Calculated properties

## thermal ALD recipe for Ir on Ir(100) (Ir(acac)3 dose, purge, HCOOH dose, purge), doses: 10 Pa for 2 s then 100 Pa for 10 s, with 5 s purges, acac: acetylacetonate
a mean-field microkinetic model on rev-vdW-DF2 (worse than guessing on published processes) results
remark: this model missed its lab check; the model has no sink for the precursor's carbon, so any that stays limits growth; saturation is unsure, as dense layers rebuild the surface; no growth of Ir, with solid C favoured; that may be false, as this functional puts deposition too far uphill
net Ir growth per cycle (100 °C): 0.00 atoms/nm²
net Ir growth per cycle (200 °C): 0.00 atoms/nm²